DFT results

| Crystal | Case | Method | Remark | Initial-state O 1s binding energy relative to the average for oxygen in the defect-free film [eV] | Initial-state contribution to the O 1s binding energy shift, referenced to the same atom with no defect present [eV] |
|---|---|---|---|---|---|
| amorphous InGaZnO4 | O atom (bonded to 2 In and 1 Ga; 3.06 Å from the defect) at interstitial H (charge -1; as a hydroxyl; nearest metals Zn at 2.4 Å, Zn at 2.6 Å, In at 2.8 Å, In at 2.8 Å and In at 2.9 Å) | r2SCAN | not checked against measurements; a learned potential made the glass; it may ionize in a larger cell; metals trap two of the electrons, and in HSE06 such forms are almost never as stable as charge +1; without the cell's charged background, about 0.2 eV higher per unit of positive charge; with the core hole its sign may differ | 0.17 | -0.06 |